Relaxed structures from a DFT study of these cases:
- an O vacancy with added N near the interface of amorphous Al2O3 on amorphous In3GaZn2O8
- an O vacancy near the interface of amorphous Al2O3 on amorphous In3GaZn2O8

They can include metastable forms and reference structures, such as a clean host or a free molecule. Learned potentials proposed many of the starting structures, and made any amorphous part.

A periodic cell (Al52Ga10In30NO157Zn20, charge +5), relaxed in r2SCAN:
270
Lattice="11 0 0 0 11 0 0 0 26.1985" pbc="T T T"
O 0.372 10.235 0.195
In 8.407 3.558 0.3
O 7.558 9.488 0.324
In 2.605 3.82 0.506
Zn 3.579 0.562 0.695
O 5.668 7.175 0.692
Zn 6.866 0.245 0.757
Ga 5.787 5.272 1.017
O 9.343 5.278 1.012
In 3.578 7.583 1.037
In 9.424 9.248 1.148
O 6.049 3.235 1.166
In 0.225 6.147 1.159
O 1.42 7.908 1.154
Zn 0.056 2.536 1.511
O 3.909 5.265 1.473
O 3.354 9.864 1.611
O 9.197 2.393 1.851
Zn 1.434 9.92 1.876
O 3.429 2.161 1.985
O 1.102 4.094 2.077
O 5.981 0.197 2.521
O 0.913 0.969 2.552
Zn 8.524 5.807 2.659
O 9.244 7.691 2.667
O 8.997 10.628 2.739
In 5.514 2.207 2.821
O 6.591 5.559 2.775
O 4.127 7.568 3.102
Zn 4.045 4.872 3.347
O 0.764 6.647 3.379
In 4.448 9.75 3.371
Ga 2.421 1.632 3.474
Ga 10.495 0.274 3.556
Zn 8.914 2.73 3.687
O 0.438 9.606 3.674
Ga 10.534 7.933 3.906
In 0.775 4.635 4.036
O 9.47 4.574 4.024
In 6.065 7.056 4.136
O 7.253 1.962 4.226
Zn 2.54 7.204 4.176
O 3.462 0.354 4.331
O 6.173 9.077 4.288
In 7.43 10.719 4.28
O 4.825 3.45 4.388
O 1.766 2.798 4.736
O 2.755 5.339 4.72
O 10.162 1.457 4.935
O 2.864 8.721 5.325
Zn 1.181 9.533 5.512
O 7.853 6.764 5.571
O 10.734 7.864 5.746
In 6.02 2.374 5.848
O 8.812 10.008 5.782
O 4.956 6.7 5.942
In 9.164 5.143 5.981
O 6.229 0.306 6.114
O 0.286 4.763 6.111
Zn 4.063 0.147 6.157
Zn 0.391 2.612 6.189
In 3.076 3.887 6.188
O 4.131 2.076 6.629
O 7.061 4.16 6.707
In 9.713 0.465 6.932
In 8.946 8.235 6.922
Zn 0.506 6.462 7.016
Zn 6.468 6.801 7.02
O 0.668 10.597 7.005
In 3.76 7.984 7.082
O 9.73 2.545 7.47
O 1.722 2.795 7.648
O 4.293 9.975 7.655
O 9.586 6.191 7.752
O 1.696 7.671 7.909
N 7.116 4.232 8
O 4.025 4.479 8.007
O 7.093 8.385 7.981
In 6.472 10.583 8.103
Ga 0.804 9.374 8.342
O 6.852 5.323 8.47
O 8.471 0.236 8.652
In 3.856 2.405 8.668
O 10.089 8.846 8.737
O 6.072 1.717 8.802
In 8.127 2.339 8.979
O 4.372 7.585 9.095
In 0.327 2.948 9.192
Zn 9.513 5.582 9.609
O 3.376 0.792 9.821
O 10.972 0.962 9.806
In 3.918 9.777 9.833
In 4.19 5.329 9.879
Zn 1.831 7.402 9.913
O 1.74 9.448 9.924
O 9.467 3.725 9.992
In 6.455 7.902 10.008
O 6.021 9.952 10.132
Ga 9.908 8.058 10.408
Zn 1.634 0.397 10.548
O 1.724 3.804 10.468
O 8.362 7.037 10.455
O 4.464 3.249 10.587
O 0.082 6.62 10.554
Zn 5.811 1.71 10.842
In 9.387 0.26 10.925
O 7.881 1.714 11.028
O 5.717 6.184 11.038
O 2.83 6.391 11.147
Ga 2.949 2.878 11.634
O 9.827 9.397 11.655
O 3.804 9.354 11.973
In 1.225 5.25 12.081
O 2.067 1.349 12.163
In 8.994 3.069 12.207
Zn 7.724 6.47 12.28
In 4.441 7.223 12.366
O 5.379 1.109 12.602
O 6.301 8.265 12.588
Zn 5.554 10.176 12.696
O 10.716 3.944 12.757
O 7.8 4.659 12.765
O 10.016 1.116 12.901
O 2.946 4.185 12.88
Ga 0.805 1.324 13.481
Ga 9.952 8.875 13.456
O 8.714 7.519 13.621
In 2.493 9.339 13.613
O 0.649 8.245 13.714
O 3.394 7.436 14.042
Ga 5.944 1.938 14.126
O 0.916 5.591 14.176
O 7.827 2.35 14.255
O 5.694 3.759 14.343
Al 7.476 4.215 14.443
O 1.32 10.845 14.44
Zn 3.867 4.375 14.469
Al 10.97 4.166 14.561
In 7.067 8.377 14.613
O 6.327 10.336 14.585
O 0.837 2.629 14.72
O 9.444 9.92 14.901
Al 0.739 7.063 15.042
In 9.16 1.01 15.247
O 9.309 4.416 15.248
O 7.206 5.717 15.439
O 3.087 9.361 15.669
O 5.28 1.509 15.853
O 4.012 5.732 15.93
O 10.202 7.24 15.928
Al 3.628 7.613 15.9
O 5.577 7.657 15.968
Al 8.876 6.046 16.087
O 3 3.47 16.226
Al 1.817 10.472 16.188
Al 6.114 10.979 16.222
O 1.923 6.913 16.285
Al 9.748 8.935 16.412
Al 1.225 2.566 16.512
Al 5.697 5.838 16.487
O 0.568 4.318 16.583
Al 2.316 5.157 16.627
O 8.063 8.352 16.634
O 10.338 2.017 16.717
O 7.783 0.361 16.751
O 2.061 1.067 16.811
Al 4.545 2.809 16.903
O 0.307 9.697 16.903
Al 9.697 3.609 17.297
O 5.696 4.151 17.262
O 5.489 9.822 17.381
Al 6.505 8.258 17.521
O 8.855 5.206 17.648
O 8.001 2.887 17.772
O 3.854 7.738 17.862
O 6.559 6.405 18.02
Al 7.221 4.443 18.168
O 2.596 10.226 18.204
Al 7.873 1.224 18.309
O 4.178 1.967 18.387
O 2.423 5.272 18.379
Al 4.088 9.392 18.359
O 1.396 2.617 18.603
Al 0.846 9.621 18.639
Al 2.517 1.095 18.652
Al 2.659 6.939 18.893
O 10.213 3.538 19.114
O 6.45 0.62 19.18
Al 1.124 4.358 19.223
O 1.299 8 19.154
O 10.133 9.127 19.222
O 9.297 0.898 19.322
O 6.818 8.581 19.257
Al 10.853 1.865 19.421
O 0.799 0.251 19.465
O 0.067 5.752 19.567
Al 7.204 6.856 19.712
Al 5.021 1.563 19.926
O 7.479 4.739 19.91
Al 9.408 5.073 19.943
Al 10.651 7.474 19.919
O 8.917 6.846 20.005
O 4.524 9.4 20.142
Al 9.446 10.375 20.239
Al 6.368 10.032 20.306
O 3.303 0.912 20.389
O 3.442 6.782 20.469
O 5.836 2.884 20.917
O 1.953 4.259 20.855
O 5.931 6.444 20.886
O 7.961 10.239 21.094
O 0.464 1.956 21.163
Al 4.805 7.808 21.247
Al 6.096 4.692 21.297
Al 0.961 0.239 21.362
O 5.526 0.403 21.406
O 2.06 9.862 21.542
Al 3.77 10.515 21.484
Al 2.966 5.527 21.599
O 0.096 7.516 21.643
O 9.729 4.739 21.689
O 10.422 10.462 21.687
O 6.145 8.815 21.979
Al 1.413 3.087 22.053
Al 6.42 1.756 22.216
O 4.381 4.649 22.225
Al 1.683 8.19 22.372
Al 0.117 5.818 22.495
O 3.621 8.279 22.555
O 8.117 2.183 22.66
O 1.892 6.348 22.709
Al 7.569 9.525 22.657
O 7.14 4.818 22.81
Al 8.693 3.912 22.855
O 2.805 2.443 22.98
O 0.664 4.09 23.215
O 3.938 10.909 23.336
O 0.983 0.495 23.424
Al 10.478 10.056 23.387
Al 4.164 3.444 23.496
O 9.02 8.912 23.484
O 7.038 0.003 23.645
O 5.6 2.399 23.675
Al 2.624 0.916 23.861
O 0.749 8.865 23.873
O 10.22 6.023 24.017
Al 8.334 1.241 24.194
Al 6.598 5.762 24.224
O 5.052 6.467 24.192
Al 4.161 7.925 24.174
Al 5.381 10.787 24.354
O 9.79 0.332 24.537
O 9.261 3.626 24.522
Al 9.355 7.439 24.483
Al 10.97 4.199 24.798
O 7.638 7.101 24.845
O 5.397 9.095 24.851
Al 0.444 0.812 25.285
O 4.084 3.463 25.288
O 2.842 8.124 25.322
O 2.279 0.929 25.557
Al 5.752 2.651 25.573
O 6.633 4.599 25.579
Al 1.059 8.57 25.621
O 7.499 1.804 25.665
O 5.211 0.806 25.826
O 0.261 2.541 25.772
O 1.16 5.087 25.814
Al 6.594 8.195 25.809
O 10.282 7.882 25.952

A periodic cell (Al52Ga10In30NO157Zn20, charge +5), relaxed in r2SCAN:
270
Lattice="11 0 0 0 11 0 0 0 26.1985" pbc="T T T"
O 0.373 10.232 0.194
In 8.408 3.555 0.307
O 7.548 9.492 0.333
In 2.609 3.82 0.518
Zn 3.581 0.572 0.706
O 5.668 7.173 0.693
Zn 6.865 0.253 0.777
Ga 5.79 5.271 1.02
O 9.343 5.268 1.032
In 3.58 7.583 1.034
O 6.054 3.232 1.18
In 0.224 6.141 1.163
O 1.422 7.903 1.153
In 9.412 9.236 1.158
Zn 0.054 2.536 1.511
O 3.913 5.264 1.477
O 3.361 9.865 1.613
O 9.195 2.378 1.856
Zn 1.439 9.913 1.871
O 3.444 2.167 2.004
O 1.103 4.086 2.084
O 5.991 0.223 2.55
O 0.916 0.964 2.545
Zn 8.53 5.785 2.688
O 9.226 7.683 2.683
O 8.99 10.622 2.743
O 6.591 5.553 2.776
In 5.524 2.235 2.86
O 4.13 7.562 3.099
Zn 4.059 4.897 3.356
O 0.757 6.64 3.375
In 4.452 9.746 3.375
Ga 10.497 0.265 3.543
Ga 2.419 1.624 3.474
Zn 8.928 2.716 3.693
O 0.435 9.595 3.664
Ga 10.529 7.923 3.907
In 0.767 4.63 4.045
O 9.477 4.556 4.045
In 6.077 7.053 4.139
Zn 2.535 7.205 4.166
O 3.454 0.345 4.332
O 7.261 1.992 4.276
O 6.182 9.073 4.28
In 7.428 10.726 4.293
O 4.852 3.495 4.433
O 1.776 2.794 4.738
O 2.744 5.342 4.715
O 10.169 1.43 4.934
O 2.864 8.719 5.315
Zn 1.183 9.531 5.499
O 7.826 6.673 5.588
O 10.728 7.862 5.745
O 8.786 9.984 5.803
In 6.041 2.399 5.91
O 4.938 6.702 5.924
In 9.152 5.05 6.029
O 6.223 0.308 6.108
O 0.289 4.746 6.122
Zn 4.071 0.148 6.151
Zn 0.433 2.59 6.196
In 3.108 3.895 6.171
O 4.136 2.072 6.621
In 9.728 0.436 6.928
In 8.926 8.186 6.908
O 7.325 3.925 7.04
Zn 0.496 6.454 7.005
Zn 6.435 6.737 7.033
O 0.685 10.591 6.998
In 3.755 7.983 7.074
O 9.809 2.513 7.463
O 4.297 9.97 7.648
O 1.777 2.815 7.656
O 9.578 6.175 7.757
N 6.797 4.846 7.866
O 1.692 7.66 7.9
O 4.102 4.49 7.985
O 7.075 8.323 7.969
In 6.481 10.583 8.087
Ga 0.801 9.362 8.333
O 8.47 0.258 8.638
In 3.857 2.404 8.659
O 10.079 8.843 8.72
O 6.084 1.739 8.753
In 8.124 2.395 8.906
O 6.892 4.562 9.031
O 4.375 7.565 9.084
In 0.356 2.924 9.184
Zn 9.543 5.57 9.615
O 3.385 0.793 9.822
O 10.996 0.935 9.78
In 3.924 9.78 9.822
In 4.198 5.324 9.888
Zn 1.833 7.397 9.906
O 1.748 9.438 9.91
O 9.503 3.709 9.961
In 6.453 7.896 10.007
O 6.03 9.949 10.102
O 8.36 7.019 10.442
Ga 9.898 8.057 10.393
O 1.745 3.798 10.46
Zn 1.644 0.378 10.554
O 4.47 3.247 10.576
O 0.083 6.625 10.551
Zn 5.841 1.74 10.823
In 9.37 0.266 10.863
O 7.881 1.741 10.973
O 5.711 6.197 11.059
O 2.831 6.389 11.143
Ga 2.961 2.863 11.632
O 9.805 9.406 11.628
O 3.792 9.369 11.964
In 1.235 5.241 12.074
O 2.069 1.341 12.163
In 8.998 3.06 12.182
Zn 7.728 6.46 12.27
In 4.435 7.246 12.366
O 5.385 1.125 12.583
O 6.288 8.301 12.579
O 10.715 3.948 12.74
O 7.8 4.647 12.746
Zn 5.544 10.196 12.692
O 10.01 1.119 12.852
O 2.949 4.173 12.876
Ga 9.938 8.889 13.431
Ga 0.786 1.325 13.464
O 8.7 7.532 13.601
In 2.478 9.349 13.606
O 0.634 8.252 13.697
O 3.377 7.446 14.035
Ga 5.942 1.937 14.121
O 7.825 2.346 14.247
O 0.914 5.59 14.166
O 5.695 3.759 14.332
Al 7.476 4.215 14.427
O 1.301 10.851 14.435
Al 10.962 4.168 14.545
Zn 3.869 4.376 14.465
In 7.058 8.392 14.602
O 6.318 10.354 14.585
O 0.818 2.626 14.709
O 9.437 9.93 14.884
Al 0.731 7.067 15.025
O 9.302 4.421 15.226
In 9.148 1.015 15.252
O 7.2 5.72 15.424
O 3.073 9.368 15.663
O 5.273 1.518 15.851
O 4.005 5.737 15.922
O 10.191 7.243 15.908
Al 3.618 7.62 15.894
O 5.57 7.664 15.959
Al 8.871 6.042 16.07
O 2.991 3.474 16.22
Al 1.803 10.478 16.182
Al 6.105 10.988 16.225
O 1.911 6.917 16.274
Al 9.741 8.939 16.392
Al 1.216 2.568 16.502
Al 5.693 5.843 16.476
O 0.557 4.319 16.576
Al 2.305 5.162 16.619
O 8.054 8.368 16.622
O 10.332 2.02 16.716
O 7.774 0.366 16.755
O 2.052 1.071 16.808
Al 4.537 2.816 16.902
O 0.294 9.701 16.899
Al 9.695 3.611 17.301
O 5.691 4.157 17.255
O 5.48 9.826 17.379
Al 6.501 8.264 17.514
O 8.849 5.207 17.633
O 7.996 2.889 17.772
O 3.844 7.742 17.856
O 6.556 6.411 18.01
Al 7.217 4.448 18.161
O 2.587 10.229 18.202
Al 7.868 1.228 18.313
O 4.172 1.972 18.387
O 2.414 5.276 18.372
Al 4.079 9.395 18.358
O 1.389 2.62 18.605
Al 0.836 9.624 18.637
Al 2.51 1.098 18.651
Al 2.653 6.941 18.89
O 10.207 3.541 19.116
O 1.292 8.002 19.15
O 6.443 0.623 19.181
Al 1.122 4.361 19.225
O 10.129 9.131 19.231
O 9.292 0.902 19.326
O 6.813 8.584 19.252
Al 10.849 1.868 19.425
O 0.793 0.254 19.467
O 0.063 5.752 19.573
Al 7.199 6.859 19.706
Al 5.016 1.566 19.927
O 7.475 4.743 19.904
Al 10.646 7.477 19.92
Al 9.403 5.075 19.95
O 8.913 6.847 20.003
O 4.518 9.402 20.141
Al 9.442 10.38 20.243
Al 6.363 10.033 20.305
O 3.299 0.914 20.388
O 3.437 6.783 20.466
O 5.834 2.885 20.919
O 1.954 4.259 20.855
O 5.926 6.445 20.88
O 7.955 10.242 21.096
O 0.463 1.958 21.167
Al 4.8 7.809 21.243
Al 6.093 4.695 21.297
Al 0.959 0.24 21.364
O 5.52 0.405 21.408
O 2.057 9.864 21.546
Al 3.767 10.518 21.487
Al 2.964 5.529 21.599
O 0.093 7.518 21.644
O 9.723 4.741 21.695
O 10.418 10.467 21.692
O 6.141 8.815 21.976
Al 1.414 3.089 22.056
Al 6.415 1.758 22.22
O 4.379 4.65 22.228
Al 1.679 8.19 22.374
Al 0.114 5.82 22.498
O 3.619 8.278 22.554
O 8.113 2.183 22.667
O 1.89 6.348 22.71
Al 7.563 9.525 22.657
O 7.136 4.819 22.812
Al 8.688 3.912 22.861
O 2.804 2.446 22.986
O 0.661 4.09 23.216
O 3.935 10.911 23.342
O 0.983 0.494 23.433
Al 10.474 10.055 23.39
Al 4.163 3.447 23.503
O 9.014 8.912 23.486
O 7.033 0.001 23.647
O 5.597 2.399 23.681
Al 2.623 0.92 23.87
O 0.743 8.862 23.875
O 10.223 6.028 24.022
Al 8.328 1.235 24.198
Al 6.596 5.76 24.23
O 5.05 6.465 24.195
Al 4.16 7.923 24.174
Al 5.378 10.787 24.361
O 9.786 0.329 24.54
O 9.257 3.637 24.528
Al 9.352 7.44 24.486
Al 10.97 4.195 24.801
O 7.636 7.1 24.85
O 5.396 9.093 24.851
Al 0.441 0.809 25.289
O 4.084 3.463 25.296
O 2.84 8.125 25.321
O 2.279 0.939 25.567
Al 5.753 2.65 25.581
O 6.63 4.594 25.583
Al 1.056 8.568 25.623
O 7.498 1.804 25.67
O 5.212 0.805 25.835
O 0.247 2.537 25.773
O 1.16 5.08 25.819
Al 6.592 8.197 25.812
O 10.275 7.88 25.96

A periodic cell (Al52Ga10In30NO157Zn20, charge +4, net moment 1 μB), relaxed in r2SCAN:
270
Lattice="11 0 0 0 11 0 0 0 26.1985" pbc="T T T"
O 0.377 10.23 0.193
In 8.396 3.562 0.315
O 7.552 9.496 0.325
In 2.613 3.823 0.535
Zn 3.584 0.557 0.716
O 5.655 7.176 0.673
Zn 6.86 0.251 0.787
Ga 5.789 5.277 1.03
O 9.338 5.275 1.03
In 3.574 7.586 1.049
O 1.415 7.897 1.15
O 6.046 3.234 1.173
In 0.225 6.132 1.178
In 9.409 9.231 1.17
Zn 0.056 2.537 1.518
O 3.911 5.27 1.483
O 3.354 9.855 1.632
O 9.196 2.381 1.844
Zn 1.432 9.915 1.879
O 3.425 2.167 1.983
O 1.094 4.095 2.091
O 5.962 0.212 2.533
O 0.909 0.963 2.548
Zn 8.546 5.772 2.713
O 9.248 7.674 2.678
O 8.986 10.619 2.744
O 6.604 5.575 2.763
In 5.514 2.224 2.853
O 4.138 7.545 3.106
Zn 4.06 4.921 3.376
O 0.771 6.639 3.38
In 4.427 9.735 3.415
Ga 2.415 1.635 3.471
Ga 10.491 0.258 3.556
Zn 8.932 2.714 3.689
O 0.439 9.595 3.664
Ga 10.539 7.918 3.916
O 9.486 4.55 4.056
In 0.752 4.631 4.063
O 7.258 1.983 4.227
In 6.109 7.064 4.153
Zn 2.548 7.196 4.191
O 3.463 0.373 4.334
O 6.185 9.089 4.281
In 7.419 10.75 4.309
O 4.867 3.506 4.39
O 1.763 2.796 4.731
O 2.735 5.338 4.738
O 10.153 1.426 4.935
O 2.895 8.741 5.292
O 7.862 6.675 5.545
Zn 1.199 9.525 5.506
O 10.754 7.88 5.747
O 8.788 9.991 5.809
In 6.085 2.487 5.893
O 4.962 6.718 5.922
O 6.238 0.369 6.111
O 0.282 4.727 6.141
In 9.117 4.989 6.07
Zn 4.108 0.222 6.156
Zn 0.419 2.553 6.19
In 3.047 3.901 6.218
O 4.177 2.14 6.617
O 7.429 3.84 6.946
In 8.923 8.174 6.887
In 9.728 0.418 6.97
Zn 0.491 6.446 7.008
Zn 6.481 6.641 7.03
O 0.692 10.582 7.001
In 3.798 8.001 7.068
O 9.841 2.476 7.496
O 1.763 2.732 7.642
O 4.302 10 7.634
O 9.592 6.193 7.745
N 6.765 4.835 7.809
O 1.717 7.657 7.873
O 7.06 8.32 7.921
O 3.922 4.506 8.055
In 6.475 10.61 8.087
Ga 0.815 9.345 8.33
O 8.446 0.292 8.658
In 3.862 2.406 8.669
O 10.084 8.85 8.713
O 6.04 1.701 8.796
In 8.064 2.483 8.884
O 6.953 4.533 9.028
O 4.382 7.596 9.098
In 0.349 2.878 9.176
Zn 9.445 5.551 9.581
O 3.36 0.796 9.831
O 10.992 0.893 9.799
In 3.931 9.791 9.814
In 4.296 5.295 9.906
Zn 1.878 7.352 9.871
In 6.47 7.892 9.944
O 1.764 9.407 9.907
O 9.53 3.699 9.976
O 6.04 9.937 10.105
O 8.371 7.038 10.439
Ga 9.933 8.043 10.381
O 1.713 3.733 10.484
O 0.107 6.611 10.531
Zn 1.632 0.34 10.572
O 4.469 3.234 10.611
In 9.322 0.257 10.818
Zn 5.841 1.737 10.832
O 7.871 1.759 10.97
O 5.754 6.232 11.083
O 2.865 6.349 11.133
Ga 2.947 2.827 11.633
O 9.805 9.408 11.611
In 1.233 5.219 12.042
O 3.778 9.388 11.966
In 9.004 3.072 12.148
O 2.07 1.297 12.187
Zn 7.696 6.462 12.249
In 4.423 7.281 12.345
O 5.379 1.124 12.596
O 6.267 8.326 12.616
O 10.711 3.943 12.747
Zn 5.546 10.203 12.693
O 7.814 4.652 12.757
O 9.986 1.117 12.881
O 2.915 4.13 12.89
Ga 9.926 8.883 13.409
Ga 0.768 1.323 13.465
O 8.689 7.524 13.592
In 2.467 9.365 13.605
O 0.627 8.26 13.695
O 3.373 7.459 14.03
Ga 5.939 1.939 14.129
O 0.919 5.588 14.156
O 7.812 2.352 14.27
O 5.689 3.763 14.338
Al 7.476 4.209 14.428
Zn 3.863 4.381 14.448
Al 10.964 4.168 14.534
O 1.282 10.852 14.452
In 7.059 8.403 14.601
O 6.328 10.369 14.598
O 0.817 2.625 14.715
O 9.43 9.917 14.874
Al 0.735 7.065 15.01
In 9.155 1.012 15.224
O 9.313 4.415 15.25
O 7.203 5.709 15.435
O 3.068 9.373 15.669
O 5.274 1.522 15.864
O 4.003 5.738 15.914
O 10.196 7.239 15.902
Al 3.615 7.622 15.883
O 5.571 7.664 15.961
Al 8.872 6.047 16.074
O 2.988 3.474 16.227
Al 1.794 10.48 16.183
Al 6.116 10.997 16.234
O 1.91 6.917 16.268
Al 9.743 8.935 16.377
Al 1.215 2.568 16.501
Al 5.691 5.843 16.472
O 0.562 4.318 16.592
Al 2.305 5.162 16.616
O 8.06 8.356 16.625
O 10.33 2.016 16.718
O 7.789 0.366 16.755
O 2.05 1.07 16.816
Al 4.535 2.82 16.904
O 0.288 9.701 16.906
Al 9.697 3.618 17.281
O 5.684 4.162 17.264
O 5.484 9.828 17.381
Al 6.502 8.262 17.511
O 8.852 5.215 17.643
O 7.996 2.897 17.769
O 3.842 7.743 17.855
O 6.553 6.411 18.013
Al 7.217 4.454 18.159
O 2.587 10.231 18.213
Al 7.876 1.234 18.305
O 4.172 1.976 18.392
O 2.417 5.279 18.372
Al 4.079 9.396 18.353
O 1.392 2.62 18.613
Al 0.835 9.626 18.642
Al 2.511 1.1 18.655
Al 2.653 6.944 18.889
O 10.209 3.544 19.11
O 6.449 0.628 19.176
Al 1.118 4.364 19.216
O 1.292 8.003 19.151
O 10.132 9.134 19.243
O 9.292 0.909 19.331
O 6.815 8.585 19.251
Al 10.85 1.873 19.423
O 0.79 0.256 19.473
O 0.062 5.757 19.567
Al 7.199 6.859 19.706
Al 5.021 1.568 19.927
O 7.473 4.746 19.904
Al 9.404 5.076 19.941
Al 10.645 7.479 19.922
O 8.912 6.848 20.006
O 4.519 9.403 20.139
Al 9.444 10.387 20.246
Al 6.365 10.036 20.3
O 3.301 0.917 20.391
O 3.437 6.786 20.468
O 5.839 2.885 20.921
O 1.947 4.266 20.854
O 5.926 6.447 20.881
O 7.955 10.245 21.093
O 0.459 1.962 21.168
Al 4.8 7.811 21.247
Al 6.095 4.695 21.298
Al 0.956 0.245 21.371
O 5.524 0.406 21.402
O 2.054 9.865 21.543
Al 3.767 10.518 21.484
Al 2.962 5.531 21.598
O 0.094 7.519 21.645
O 9.725 4.74 21.688
O 10.415 10.473 21.698
O 6.143 8.818 21.973
Al 1.41 3.094 22.055
Al 6.418 1.756 22.223
O 4.376 4.647 22.221
Al 1.679 8.193 22.376
Al 0.111 5.821 22.502
O 3.617 8.285 22.554
O 8.115 2.19 22.667
O 1.89 6.35 22.711
Al 7.562 9.532 22.657
O 7.139 4.824 22.812
Al 8.694 3.92 22.864
O 2.801 2.449 22.985
O 0.657 4.092 23.219
O 3.939 10.916 23.334
O 0.986 0.496 23.427
Al 10.472 10.058 23.395
Al 4.161 3.45 23.503
O 9.012 8.917 23.484
O 7.034 0.013 23.64
O 5.594 2.402 23.678
Al 2.626 0.921 23.868
O 0.743 8.865 23.875
O 10.206 6.03 24.014
Al 8.334 1.249 24.202
Al 6.592 5.766 24.229
O 5.046 6.468 24.169
Al 4.158 7.927 24.176
Al 5.379 10.794 24.359
O 9.79 0.336 24.54
O 9.261 3.626 24.53
Al 9.346 7.444 24.488
Al 10.976 4.177 24.812
O 7.629 7.108 24.846
O 5.398 9.099 24.842
Al 0.449 0.802 25.296
O 4.079 3.467 25.293
O 2.84 8.13 25.324
O 2.287 0.917 25.564
Al 5.747 2.652 25.584
O 6.627 4.603 25.581
Al 1.052 8.568 25.627
O 7.493 1.808 25.669
O 5.207 0.807 25.831
O 0.265 2.53 25.774
O 1.158 5.077 25.822
Al 6.59 8.204 25.813
O 10.27 7.888 25.954
